Calculated properties

At the r2SCAN + T-matrix and Boltzmann transport level, $\mathrm{B_{N}}$ in β-trisilicon tetranitride (P6$_3$/m) (N(2c) site on the threefold axis, neutral, off-center B, defect concentration 1 × 10²⁰ cm⁻³, directionally averaged) (remark: this method missed its lab check; this method makes the pure crystal's conductivity far too high) shows a phonon thermal conductivity at 200 K of 211 W/(m·K), a phonon thermal conductivity at 400 K of 97.5 W/(m·K) and a phonon thermal conductivity at 600 K of 64.3 W/(m·K).

At the rev-vdW-DF2 level, atomic P adlayer on Si-terminated Mo$_5$Si$_3$(110) (cell cross-section 1.01 nm^2) (remark: not checked against measurements) shows an average formation energy per adsorbate with respect to PH$_3$ and H$_2$ gases, 1.0 adsorbates/nm² of -1.35 eV, an average formation energy per adsorbate with respect to PH$_3$ and H$_2$ gases, 4.0 adsorbates/nm² of -1.26 eV, an average formation energy per adsorbate with respect to PH$_3$ and H$_2$ gases, 6.0 adsorbates/nm² of -1.12 eV, an average formation energy per adsorbate with respect to PH$_3$ and H$_2$ gases, 8.0 adsorbates/nm² of -0.87 eV, an average formation energy per adsorbate with respect to PH$_3$ and H$_2$ gases, 11.9 adsorbates/nm² of -0.60 eV and an average formation energy per adsorbate with respect to PH$_3$ and H$_2$ gases, 13.9 adsorbates/nm² of -0.52 eV.

At the optB88-vdW//rev-vdW-DF2 level, the reaction Ta(HN(CH3)2)(N(CH3)2)N* → Ta(N(CH3)2)N* + HN(CH3)2* on N-terminated ε-TaN(10-11) (remark: the same calculation in rev-vdW-DF2 missed its lab check) shows a transition-state energy relative to the adsorbed reactant of 1.30 eV.

According to r2SCAN+rVV10//rev-vdW-DF2, the reaction RuO(hfac)* → Ru(hfac)* + O* on Ru(0001) (hfac: hexafluoroacetylacetonate) (remark: this method puts whole depositions too far uphill) has a reaction energy E$_{rxn}$, non-interacting separate adsorbates of -0.39 eV.

At the r2SCAN+rVV10 level, a shorted capacitor of polar (Pca21) Hf0.5Zr0.5O2 (111) between Ag(111) electrodes (6 cation planes thick, ordered alloy, fcc Ag strained to fit the film, abrupt single-domain model, polarization counted from cubic fluorite, planes counted from the interface that the polarization points away from) (remark: not checked against measurements; the electrode is strained by up to 6.6%; an electrode reconstructed) shows a cation–anion polar displacement along the film normal in cation plane 1 of 0.12 Å, a cation–anion polar displacement along the film normal in cation plane 2 of 0.14 Å, a cation–anion polar displacement along the film normal in cation plane 3 of 0.14 Å, a cation–anion polar displacement along the film normal in cation plane 4 of 0.14 Å, a cation–anion polar displacement along the film normal in cation plane 5 of 0.14 Å and a cation–anion polar displacement along the film normal in cation plane 6 of 0.14 Å.

According to RPBE ΔSCF on r2SCAN+rVV10 geometries, an N atom (bonded to 2 H and 2 C) of intact adsorbed HNMe2 on (111) surface of TiN with a full oxygen overlayer where the next nitrogen layer would lie and hydrogen on every third oxygen atom (adsorbed at an areal density of 1.08/nm²) (remark: its lab check passed, but had no case like this; an idealized termination; at best metastable, as a reacted form is lower; the hole is probably overscreened in this small cell) has a binding energy of the N 1s photoemission line (zero at the Fermi level, calibrated using one measured line) of 401.64 eV and a N 1s CLS relative to the substrate component of 4.42 eV.

At the HSE06-D3(BJ)//r2SCAN+rVV10 level, the etch step *AlF + HF(g) → *AlF-F + H (on 1 N) (HF splitting its H-F bond) on F/H-terminated AlN(10-10) (one F per surface Al, one H per surface N) (supercell cross-section 0.93 nm²) (remark: the saddle covers only a later part of the step) shows a calculated E$_{gap}$ (thin slab, incl. surface states, TS) of 6.02 eV.

According to r2SCAN+rVV10, CF$_2$ on Ge(100)(2×1) with a single OH and a single H on each dimer, the OH groups aligned on one side of the row (undissociated, 0.78 molecules/nm²) (remark: at best metastable, as a reacted form is lower in r2SCAN+rVV10) has a closest nonbonded contact between adsorbate C and surface H of 1.99 Å and a largest adsorption-induced change in C-F bond length of -0.007 Å.

According to r2SCAN+rVV10, Gd-substituted rutile TiO$_2$ with interstitial hydrogen (8-f.u. supercell, 1 Gd_Ti, 1 H_i) (lowest-energy config. found, stress = 0, SG P1, ideal rutile axes, a ≤ b) (remark: this method missed its lab check; the cell is polar, so this may be a frozen ferroelectric's response; undoped rutile TiO2 comes out much too soft) has a soft-mode frequency ω$_s$ in the a direction of 189 cm-1, a b-axis soft-mode frequency of 189 cm-1, a c-axis soft-mode frequency of 112 cm-1, a soft-mode fraction of the ionic dielectric constant along a of 0.29, a ratio of the soft-mode dielectric strength to the ionic permittivity along b of 0.28 and a soft-mode dielectric strength normalised to the sum over all polar phonons (E ∥ c) of 0.30.

At the HSE06 on r2SCAN geometries level, an O atom (bonded to 2 In and 2 Ga; to 2 In and 1 Ga without the defect; 3.21 Å from the defect) at an O vacancy (charge 0; the missing O was bonded to 2 In and 1 Ga; nearest metals Ga at 1.6 Å, In at 1.8 Å, In at 1.9 Å, In at 3.1 Å and Ga at 3.3 Å) in amorphous oxide with a metal composition of In:Ga:Zn = 4:2:3 (remark: such values missed their lab check; a learned potential made the glass) shows a ¹⁷O QCC (C_Q) of 1.79 MHz.

According to TASK on r2SCAN geometries, InP (F-43m) with Si replacing 3.7% of the In atoms (7.3×10²⁰ cm⁻³) (ordered neutral dopants, r2SCAN+rVV10 lattice parameters of the pristine host, spin-orbit coupling neglected) (remark: the same calculation in HSE06 missed its lab check; the sampled k-points may miss some valleys) has an optical gap widening in a charged cell of the undoped host with as many extra electrons and a uniform positive background of 0.815 eV, an optical effective mass of the undoped host with the same number of electrons added in a jellium background of 0.287 m_e and an intraband plasma frequency of the pure host at equal electron doping with a homogeneous neutralizing background of 1.87 eV.

According to B2GP-PLYP-D3(BJ)//ωB97X-D3(BJ), the gas-phase dissociative ionization e⁻ + Sc(NH2)2 → Sc(NH2)⁺ + NH2 + 2 e⁻ (remark: not checked against measurements) has a thermodynamic threshold (T = 0 K) of 10.14 eV.

According to r2SCAN ΔSCF on r2SCAN+rVV10 geometries, an O atom (bonded to C; O-C 1.18 Å) of intact adsorbed Co(CO)3(NO) on bare Si(100), with buckled dimers (p(2×2)) (coverage 0.85 per nm²) (remark: its lab check passed, but had no case like this; less sure, as electrons probably drifted into a level that the hole pulls down) has a BE(O 1s) relative to E$_{vac}$ of the surface prior to adsorption (single-line experimental calibration) of 536.74 eV.

According to LAK ΔSCF on r2SCAN geometries, the nearest metal to an H on metal at an O vacancy holding two H (charge +2) in amorphous In$_2$O$_3$ (remark: not checked against measurements; a learned potential made the glass) has a 1σ spread of the In 3d core-level binding-energy shift over 4 sites where that atom is In of 0.17 eV.

According to transition-state theory on HSE06-D3(BJ)//r2SCAN+rVV10, the reaction [C4H7O2]* + Ru(tmm)(CO)3 → [C4H7O2]Ru(tmm)(CO)2* + CO (Ru(tmm)(CO)3 = tricarbonyl(trimethylenemethane)ruthenium) at a full inhibitor layer of butanoic acid (bound by nPrCOOH + OH* → C4H7O2* + H2O; 3.4 per nm²) on a-SiO$_2$ with a surface OH coverage of 4.1 per nm² (A = 1.45 nm², P = 10 Pa) (remark: not checked against measurements; an unconfirmed saddle; one patch of a glass that a learned potential made; the slab has a lower form; with estimated vibrations) has a common logarithm of the net per-site reaction rate in s⁻¹ at 150 °C, competition from other reactions ignored of -17.8, a common logarithm of the net per-site reaction rate in s⁻¹ at 250 °C, competition from other reactions ignored of -14.7 and a common logarithm of the net per-site reaction rate in s⁻¹ at 350 °C, competition from other reactions ignored of -12.6.

According to ωB97M-V//r2SCAN+rVV10, the reaction In* + 3 F* + 2 SiBr4(g) → In vacancy + InFBr2(g) + 2 SiFBr3(g) at a top In atom (originally bonded to 6 F) on InF$_3$(01-12) facet (1.17 nm^2 surface supercell) (remark: r2SCAN+rVV10 missed its lab check on which materials etch) has an overall reaction energy per atom removed of 2.07 eV.

According to HSE06 ΔSCF on r2SCAN+rVV10 geometries, an N atom (in C4H10N; bonded to H and C, and to Hf of the surface) of reacted SiH2(NHtBu)2 (split into C4H12NSi (on Hf and O) and C4H10N (on Hf)) on bare monoclinic HfO2(-111) (coverage 0.76 per nm²) (remark: its lab check passed, but had no case like this; other products may be lower) has a BE(N 1s) relative to E$_{vac}$ of the surface prior to adsorption (single-line experimental calibration) of 402.14 eV.

According to r2SCAN+rVV10, the band of the Si-H stretch of SiH bonded to two Ge and Si (one mode per cell) at the reacting site after the step Si-H* + Hf(NMe2)4 → Si-Hf(NMe2)3* + HNMe2 on Si0.5Ge0.5(100)-(2×1), with one H on each dimer atom (1.2 nm² cell) (remark: not checked against measurements; this method's intensities are noisy on Si and Ge, and weak ones by twofold or more; one random arrangement of the alloy; the product may have lower forms) has a surface-normal component of the infrared intensity per cell of 21 km/mol.

At the HSE06 on r2SCAN geometries level, a Zn atom (bonded to 4 O and 1 H; to 5 O without the defect; 1.84 Å from the defect) at an O vacancy holding one H (charge +1; as H on metal; the missing O was bonded to 1 In, 1 Ga and 1 Zn; nearest metals Zn at 2.0 Å, Ga at 2.0 Å, In at 2.5 Å, Ga at 2.7 Å and Ga at 3.1 Å) in amorphous InGaZnO$_4$ (remark: such values missed their lab check; a learned potential made the glass) shows a ⁶⁷Zn quadrupole coupling constant (C_Q) of -22.1 MHz.

According to r2SCAN+rVV10, polar orthorhombic (Pca21) ZrO2 with Ca on 3.12% of the cation sites and compensating vacancies on 1.56% of the O sites ((001) film at -1% biaxial strain, one quasi-random Zr31CaO63 cell) has a V/N$_{cation}$ of 33.61 Å³, a mean polar shift of the anions from ideal fluorite positions of 0.283 Å and an in-plane film stress, averaged over the two in-plane directions (tensile > 0) of -4.6 GPa.

According to r2SCAN+rVV10, P21/c ZrO$_2$ with 6.25% of the cations replaced by Y and 6.25% by Nb (zero stress, one Zr$_{28}$Y$_2$Nb$_2$O$_{64}$ special quasirandom structure (SQS)) (remark: not checked against measurements) has a shortest axis of the pseudocubic unit cell of 5.132 Å, an intermediate axis length of the pseudocubic unit cell of 5.240 Å and a length of the longest pseudocubic cell edge of 5.290 Å.

According to ωB97X-D3(BJ), the gas-phase protolysis WF6 + CH3CH(CH3)OH → W(CH3CH(CH3)O)F5 + HF has a length of the newly formed W–O bond in the first product of 1.80 Å, a Mayer bond order between the newly bonded W and O atoms in the first product of 1.35, a net atomic charge of W in the first product by Hirshfeld partitioning of 0.93 e, a new H–F bond length in the second product of 0.93 Å and a Mayer's bond order for the new hydrogen-fluorine bond in the second-listed product of 0.97.

At the PBE0-D3(BJ)//ωB97X-D3(BJ) level, gaseous nacnac (name: the neutral radical of the N,N'-dimethyl-2,4-pentanediiminato ligand) (remark: this method's mean absolute error is over its lab check's limit) shows an adiabatic electron affinity (AEA) of 1.65 eV.

At the ωB97M-V//ωB97X-D3(BJ) level, gaseous ClCO (name: chloroformyl radical) (remark: not checked against measurements) shows an IE_v of 10.05 eV, a vertical electron affinity of 1.46 eV, an EA_ad (anion is a loosely bound fragment complex) of 3.44 eV and a vertical detachment energy (VDE) of the anion as a loosely bound fragment complex of 3.73 eV.

At the HISS + transition-state theory with a kT/h prefactor level, Si dangling bond (Ge, O, Si back bonds) near the interface in HfO$_2$/SiO$_2$/Si$_{0.75}$Ge$_{0.25}$(001) strained to match Si (0.6 Å into the Si0.75Ge0.25 from interface 1, the upper (001) face of Si0.75Ge0.25 against SiO2, total charge +1, reaction: Si-H → bare Si + H in a nearby bond) (remark: one path at one site in one model; the same calculation in HSE06 missed its lab check) shows a log10 of the backward rate constant in s⁻¹, including ZPE correction, at 125 °C of 2.2 and a log10 of the backward rate constant in s⁻¹, including ZPE correction, at 400 °C of 6.8.

At the optB88-vdW//rev-vdW-DF2 level, the dissociation of adsorbed CH$_2$CHCHC into adsorbed CHCHCHC and H on W(110) (remark: not checked against measurements) shows a reaction energy E$_{rxn}$, non-interacting separate adsorbates of -0.76 eV.

According to r2SCAN with half a core hole, an O atom (neighbours In at 2.02 Å (which has 4 O), In at 2.08 Å (6 O), Zn at 2.14 Å (5 O)) in amorphous oxide with a metal composition of In:Ga:Zn = 2:1:2 (no defects, quench #2, broadening = 1 eV, energy calibrated to expt. ZnO peak) (remark: not checked against measurements; a learned potential made the glass) has an O K-edge absorption cross section at the 1st of 4 peaks of 0.78 Mb, a σ$_{abs}$ at O K-edge peak 2 of 4 of 0.72 Mb, an O K-edge XAS peak height (absolute cross section, 3rd of 4 peaks) of 0.93 Mb and an absolute height of the 4th of 4 oxygen K-edge XAS peaks of 0.49 Mb.

At the r2SCAN+rVV10 level, a Ta adatom on Mo(110) (remark: this method missed its lab check on metal adatoms) shows an adatom binding energy relative to the free atom (negative = bound) of -7.051 eV.

At the DFT (r2SCAN) level, an O atom (neighbours Zn at 1.96 Å (which has 4 O), Zn at 2.13 Å (4 O), In at 2.17 Å (5 O), In at 2.30 Å (4 O); 2.91 Å from the defect) at an O vacancy holding one H (charge 0; as H on metal; the missing O was bonded to 2 In and 2 Zn; nearest metals In at 1.8 Å, In at 2.0 Å, In at 2.5 Å, Zn at 2.5 Å and Zn at 2.8 Å) in amorphous In-Ga-Zn oxide (In:Ga:Zn = 5:1:6) (remark: not checked against measurements; a learned potential made the glass; it may ionize in a larger cell; this form is never the stable one in HSE06) shows a one-third of the trace of the ¹⁷O hyperfine tensor of -59.6 MHz, a principal value of A(¹⁷O) with the smallest magnitude of -50.1 MHz, an intermediate-magnitude ¹⁷O A-tensor principal component of -50.3 MHz and a ¹⁷O hyperfine principal value (largest in magnitude) of -78.4 MHz.

According to ωB97X-D3(BJ), gaseous TiCl(OH)2⁻ (triplet, anion of: chlorodihydroxotitanium) (remark: a ground state's spin is unsure) has a net Hirshfeld charge on the Ti atom of 0.14 e, a net Hirshfeld charge on the Cl atom of -0.46 e, a minimum Hirshfeld charge of any OH ligand of -0.35 e, a maximum Hirshfeld charge among the hydroxo ligands of -0.33 e, a Ti Hirshfeld spin population of 1.88 and a Cl Hirshfeld spin population of 0.06.

At the hybrid DFT (HSE06) level, Cl on As's site in CuAu-ordered GaAlAs2 (P-4m2) (an ordered alloy) shows a (+2/0) level relative to the valence band maximum of 1.27 eV and a (+2/0) level's depth below the conduction band minimum of 0.58 eV.

At the LAK on r2SCAN geometries level, an O atom (bonded to 2 In and 2 Ga; 3.76 Å from the defect) at an O vacancy holding one H (charge +1; as H on metal; the missing O was bonded to 1 In and 3 Zn; nearest metals In at 2.0 Å, Zn at 2.1 Å, Zn at 2.2 Å, Zn at 2.7 Å and Zn at 3.2 Å) in amorphous oxide with a metal composition of In:Ga:Zn = 3:1:1 (remark: such values missed their lab check; a learned potential made the glass) shows a ¹⁷O QCC (C_Q) of 3.42 MHz.